| Crystal | Symmetry | Case | Functional | Work function [eV] |
|---|---|---|---|---|
| tetragonal niobium silicide (Nb2Si) | I4/mcm | (211) face | DFT (r2SCAN) | 4.27 |
| tetragonal titanium zinc antimonide (Ti3ZnSb2) | P-4m2 | (001) face | DFT (r2SCAN) | 3.57 |